DFT results

crystal, symmetry, case, theory, result
VW₃Pd₂, "P4mm, #99", -, DFT-r2SCAN, average DOS within approximately ±0.4 eV of the Fermi level 0.821 states/eV per atom; polycrystalline shear modulus in the Voigt-Reuss-Hill approximation 42.33 GPa; VRH Young's modulus 120.3 GPa; excess enthalpy over a mechanical mixture of P4/nmm V₂Pd and P4/nmm W₂Pd 22.21 meV per atom; Voigt-Reuss-Hill Poisson ratio ν_VRH 0.422; longitudinal sound velocity vl (polycrystalline) 4.569 km/s
GeSiCSn, "Pmc2₁, #26", "P substituting for Si, 1 in 8", DFT-r2SCAN, average DOS within approximately ±0.4 eV of the Fermi level 0.123 states/eV per atom
MnAu₁₄Ge, "Amm2, #38", "neutral missing Au atom (site 4 of 7), 32-atom cell", HISS, average DOS within approximately ±0.4 eV of the Fermi level 0.276 states/eV per atom; degree of spin polarisation around EF -4.50 %; maximum site-projected spin moment 4.593 μ_B
Y₂Sn₃Sb, "I4₁/amd, #141", "Al substituting for Sn (12-fold site), 1 in 12", DFT-PBEsol, average DOS within approximately ±0.4 eV of the Fermi level 0.405 states/eV per atom
ThCr2Si2-type BaRh₂As₂, "I4/mmm, #139", "Ru substituting for Rh, 10% Ru", DFT-PBEsol, average DOS within approximately ±0.4 eV of the Fermi level 0.595 states/eV per atom
Sr2AgZn4Ga3, P-4m2, "neutral Ag-on-Zn antisite (site 3 of 3), 30-atom cell", optB88-vdW, average DOS within approximately ±0.4 eV of the Fermi level 0.418 states/eV per atom
In₈N₃Sb₅, "Cm, #8", "neutral missing In atom (site 1 of 8), 48-atom cell", r2SCAN+SOC, average DOS within approximately ±0.4 eV of the Fermi level 0.258 states/eV per atom
Ba₂CuO₄, "Fmmm, #69", -, OFR2, average DOS within approximately ±0.4 eV of the Fermi level 0.633 states/eV per atom
Pd₉Sn₂Bi, "P4/mmm, #123", -, BEEF-vdW, average DOS within approximately ±0.4 eV of the Fermi level 0.374 states/eV per atom
ordered Hf₀.₂₅Zr₀.₅Ti₀.₂₅Te₂, "P2/m, #10", "Sb substituting for Te (next to 1 Ti and 2 Zr), 1 in 16", OFR2, average DOS within approximately ±0.4 eV of the Fermi level 0.333 states/eV per atom
NbWSi₃C₅, "P3m1, #156", "B substituting for C (site 4 of 5), 1 in 20", optB86b-vdW, average DOS within approximately ±0.4 eV of the Fermi level 0.295 states/eV per atom
Ba₈Sr₂Ca, "P1̄, #2", "neutral missing Sr atom, 33-atom cell", DFT-PBEsol, average DOS within approximately ±0.4 eV of the Fermi level 1.530 states/eV per atom
W₄CoCuAl₁₀, "Pmmm, #47", "Ge substituting for Al (next to 6 Al, 1 Co, 1 Cu and 4 W), 10% Ge", DFT-HSE06, average DOS within approximately ±0.4 eV of the Fermi level 0.196 states/eV per atom; degree of spin polarisation around EF -8.54 %; total spin magnetic moment of the cell 1.897 μ_B; maximum site-projected spin moment 1.880 μ_B
NbCo4Cu, F-43m, "neutral Co-on-Nb antisite, 24-atom cell", DFT (LDA), average DOS within approximately ±0.4 eV of the Fermi level 1.428 states/eV per atom; degree of spin polarisation around EF -45.13 %; total spin magnetic moment of the cell 17.55 μ_B; maximum site-projected spin moment 1.886 μ_B
ordered MnAsSe₂.₅S₁.₅, "P1, #1", -, DFT (LDA), average DOS within approximately ±0.4 eV of the Fermi level 0.362 states/eV per atom; degree of spin polarisation around EF -11.16 %; maximum site-projected spin moment 2.649 μ_B
LaTiAlGe2, I-4m2, "neutral Al-on-La antisite, 25-atom cell", vdW-DF3-opt2, average DOS within approximately ±0.4 eV of the Fermi level 0.691 states/eV per atom
SrRhCoSi₂, "I4̄m2, #119", "neutral Rh-on-Co antisite, 25-atom cell", HSE12s, average DOS within approximately ±0.4 eV of the Fermi level 0.238 states/eV per atom
LaAgCuGe₂, "I4̄m2, #119", "neutral missing La atom, 25-atom cell", DFT (LDA), average DOS within approximately ±0.4 eV of the Fermi level 0.329 states/eV per atom
Sc2Sn3Bi, I41/amd, "Zn substituting for Sn (next to 2 Bi, 6 Sc and 4 Sn), 1 in 12", r2SCAN+rVV10+SOC, average DOS within approximately ±0.4 eV of the Fermi level 0.440 states/eV per atom
Ag₂Cu₃Al₂, "P3m1, #156", -, DFT-r2SCAN, average DOS within approximately ±0.4 eV of the Fermi level 0.225 states/eV per atom
MgNi₂Cu₃, "C2/m, #12", "Pt substituting for Cu, 1 in 18", rev-vdW-DF2, average DOS within approximately ±0.4 eV of the Fermi level 0.646 states/eV per atom
Sc₄CoCu₃, "P4/mmm, #123", "Zn substituting for Cu (site 1 of 2), 1 in 12", DFT-r2SCAN, average DOS within approximately ±0.4 eV of the Fermi level 0.651 states/eV per atom; degree of spin polarisation around EF 2.65 %; maximum site-projected spin moment 1.316 μ_B
HfZrCTe, "P3̄m1, #164", "neutral Hf-on-Zr antisite, 32-atom cell", DFT-r2SCAN, average DOS within approximately ±0.4 eV of the Fermi level 0.248 states/eV per atom
ordered Zr₀.₂₅Ti₀.₇₅Sb₀.₅P₀.₅, "P3m1, #156", "neutral Ti-on-Sb antisite (next to 6 Ti), 32-atom cell", DFT-r2SCAN, average DOS within approximately ±0.4 eV of the Fermi level 0.581 states/eV per atom